Calculated properties

According to r2SCAN, AlBaCdF7 (Cmce, no. 64) has a mass density of 5.12 g/cm³ and an E_coh per atom of 4.88 eV per atom.
According to r2SCAN+rVV10, Ga2S5Si (P21/c, no. 14) has a V/N of 21.7 Å³ per atom.
According to r2SCAN+rVV10, Br6CaCl6Cr3CsRb3 (P1, no. 1) has a formation energy of -1.83 eV per atom.
According to r2SCAN, D03 Fe3Co (Fm-3m) has an elastic shear modulus of 100 GPa and an E-modulus of 258 GPa.